Simulation summary

Formula & Symmetry & Functional & Distance to the next valence band [eV] \\
\hline
SrMgB2O5 & P21/c & r2SCAN & 0.00 \\
monoclinic Ba4SbAsBr2 & P2/m & r2SCAN+rVV10 & 0.09 \\
monoclinic ErTm5N6 & C2/m & r2SCAN & 0.00 \\
Na2Pd3O7 & P-1 & r2SCAN & 0.01 \\
CaLaAgSe3 & P21/m & r2SCAN+rVV10 & 0.28 \\
trigonal CsTlTiCl6 & P312 & r2SCAN+rVV10 & 0.52 \\
In3Al2F9 & R-3c & r2SCAN & 0.00 \\
tetragonal Mg2GeSe4 & I-42m & r2SCAN+rVV10 & 0.21 \\